formula  space group  case  theory  remark  result
Hf₂CuGe₂  C2/m  (201̄) facet  RPBE  -  adsorption energy of atomic hydrogen at the GGA-RPBE level -0.419 eV
In₂Bi  P6₃/mmc  (112̄0) facet  RPBE  relaxed again to a volume 10% larger than its try's  adsorption energy of atomic hydrogen at the GGA-RPBE level 0.71 eV; RPBE adsorption energy of OH 0.25 eV; RPBE adsorption energy difference ΔE_H − ΔE_OH 0.46 eV
Ru₇IrO₁₆  Immm  (010) facet  RPBE  -  adsorption energy of atomic hydrogen at the GGA-RPBE level -0.979 eV
NbMoSi₄  P2  (010) facet  RPBE  -  adsorption energy of atomic hydrogen at the GGA-RPBE level -0.09 eV; adsorption energy of atomic sulfur at the GGA-RPBE level -1.82 eV; RPBE adsorption energy of H relative to that of S 1.74 eV